DFT results

At the LDA level, Au5Cu6Zn (Immm) shows a near-Fermi-level density of states (DOS, window half-width ≈ 0.4 eV) of 0.280 states/eV per atom. According to MS0, PdAu3Ag5Sn3 (P3m1) has a near-Fermi-level density of states (DOS, window half-width ≈ 0.4 eV) of 0.333 states/eV per atom. According to LDA, Ta substituting for Ga in α-Ga2O3 (R-3c) (1 in 16) (remark: doubtful: the moment doesn't fit the electron count, so bands are partly filled on this k-mesh) has a net spin magnetisation per cell of 1.48 μ_B and a maximum spin magnetic moment on a single atom of 0.873 μ_B. At the HISS level, a (001) slab of Ba2 Cu1 O8 P2 (C2/m, no. 12) (13.2 Å film) (remark: not the ground state) shows a maximum spin magnetic moment on a single atom of 0.798 μ_B. At the GGA-PBEsol level, neutral antisite silver on the gold sublattice (site 2 of 2) in Ag1 Au2 Mg2 Sc2 Zn1 (P4̄m2, no. 115) (32-atom cell) shows a near-Fermi-level density of states (DOS, window half-width ≈ 0.4 eV) of 0.528 states/eV per atom. At the PBEsol+DMFT level, 1T-VS₂ (P3̄m1, no. 164) shows a largest long-lived d-shell local moment in the paramagnetic state of 0.454 μ_B and a largest instantaneous d-shell moment m_inst of 1.837 μ_B. At the rev-vdW-DF2 level, a neutral oxygen vacancy (1-fold site) in Bi1 C2 O3 (C2/m, no. 12) (36-atom cell, from the pure elements) shows a formation energy E_f of 3.98 eV. At the optB88-vdW level, YMnPdSi2 (I-4m2) shows a near-Fermi-level density of states (DOS, window half-width ≈ 0.2 eV) of 0.611 states/eV per atom. According to DSH, a hydrogen-for-fluorine substitution (site 3 of 4) in Ba2 F4 O3 W1 (Cc, no. 9) (1 in 16) has a computed largest gap near EF of 4.463 eV and a computed gap between the highest occupied and lowest unoccupied levels of 4.463 eV. According to r2SCAN+D3(BJ), the (11-20) surface of Y4RuCu2Zn (R-3m) (12.2 Å film) has a near-Fermi-level density of states (DOS, window half-width ≈ 0.2 eV) of 0.676 states/eV per atom. At the r2SCAN+SOC level, a (100) slab of Ag2 In1 Mg2 (P4/mbm, no. 127) (7.5 Å film) shows an E_surf of 0.88 J/m². According to r²SCAN, a neutral selenium vacancy (site 2 of 5) in Cu4 K2 Se9 Y4 (C2/m, no. 12) (38-atom cell, from the pure elements) has a formation energy E_f of 3.69 eV. According to optB88-vdW, Ni2 Pt1 Si3 (R3m, no. 160) has a near-Fermi-level density of states (DOS, window half-width ≈ 0.4 eV) of 0.412 states/eV per atom. According to HSE, Cd1 Cl2 S1 Sn1 (Cmcm, no. 63) (remark: doubtful: it includes the strain energy of another functional's geometry) has a formation energy per atom of -0.92 eV atom⁻¹. According to r2SCAN+rVV10+SOC, a (101̄1) slab of Pt4 Rh1 (R3̄m, no. 166) (7.1 Å film) has a work function of 5.59 eV. At the HSE level, Ir3 Mo1 (P6₃/mmc, no. 194) shows a computed band gap of 0.00 eV.